DFT results

Formula; Space group; Case; Functional; Remark; Result
zinc-blende GeSi; -; palladium-for-germanium substitution (Pd(Ge)); DFT (r2SCAN); -; Bader charge on Pd for defect charge state q = +1 -0.93 e
rhombohedral YOF; R-3m; Pd on Y's site; DFT (r2SCAN); -; "Bader charge on Pd for defect charge state q = +1 1.46 e; Bader charge on Pd for defect charge state q = 0 1.20 e; Bader charge on Pd for defect charge state q = -1 0.86 e; Bader charge on Pd for defect charge state q = -2 0.51 e; Bader charge on Pd for defect charge state q = -3 -0.03 e"
(110) surface of α-PdCl2; -; top Pd atom (originally bonded to 4 Cl) carrying 2 hfac (the surface has 2 Cl fewer), 1.55 nm² supercell; r2SCAN+rVV10; a state may be metastable; "q_Bader(Pd) 0.89 e; total ligand charge by Bader partitioning -1.16 e; outward displacement of the Pd atom 1.22 Å; smallest bond length linking the palladium atom to the surface 2.28 Å; residual coordination number of the Pd atom to the surface 2"
MgZnO2; Pmc21; Pd on Mg's site, an ordered alloy; DFT (r2SCAN); -; "Bader charge on Pd for defect charge state q = +2 1.34 e; Bader charge on Pd for defect charge state q = +1 1.13 e; Bader charge on Pd for defect charge state q = 0 0.89 e; Bader charge on Pd for defect charge state q = -1 0.37 e"